Computed values

crystal, space group, theory, remark, highest zone-center phonon frequency [cm⁻¹]
W3Ge2Si4, C2/m, DFT (PBE), without LO-TO splitting, 400
In3Se2S, Cm, PET-OMat-S+D3(BJ) (machine-learned potential), without LO-TO splitting, 286
ScVAlAs, Pmn21, DFT (PBEsol), without LO-TO splitting, 385
ordered Sc0.5In0.5N, Pmmn, SevenNet-0 (machine-learned potential), without LO-TO splitting, 492
VWN2, Imm2, PET-OMAD-S (machine-learned potential), without LO-TO splitting, 633
HfSnS2Se2, P2/m, SevenNet-0+D3(BJ) (machine-learned potential), without LO-TO splitting, 279
IrCu5Al4, C2/m, PET-OMat-S (machine-learned potential), without LO-TO splitting, 369
HfZrSSe3, Pm, PBE+D3(BJ), without LO-TO splitting, 299
CoNiAl2, P21, MACE-MPA-0 (machine-learned potential), without LO-TO splitting, 364
BiSbSeTe2, R3m, PET-OMAD-S+D3(BJ) (machine-learned potential), without LO-TO splitting, 170
Al2CS, R-3m, PET-OMAD-S (machine-learned potential), without LO-TO splitting, 548
AgAl6, R-3, PET-MAD-S 1.6 (machine-learned potential), without LO-TO splitting, 323
GaAl4P2Sb3, R3m, SevenNet-l3i5 (machine-learned potential), without LO-TO splitting, 395
Nb3V, Pmma, PET-OMat-S (machine-learned potential), without LO-TO splitting, 234
Li2TaNbO6, Amm2, DFT (PBEsol), without LO-TO splitting, 882
NbNiAl2, I-4m2, MACE-MPA-0 (machine-learned potential), without LO-TO splitting, 354